| Formula | Symmetry | Case | Theory | Result |
|---|---|---|---|---|
| ZrHf3N4 | No. 44 | - | DFT (LDA) | density of electronic states g(E) within roughly 0.2 eV on either side of the Fermi level 0.242 states/eV per atom |
| GaAlIn2O6 | No. 146 | - | RPBE+D3 | effective mass of electrons 0.22 m_e |
| ZrHfGe2O8 | No. 82 | - | HSE06@PBE | calculated largest gap near E_F 6.152 eV; calculated energy gap between occupied and unoccupied states 6.152 eV |
| (0001)-oriented GaAs surface | No. 166 | 13.3 Å slab | DFT-r2SCAN | mean NN distance 2.448 Å; geometric slab thickness excluding atomic radii 11.05 Å |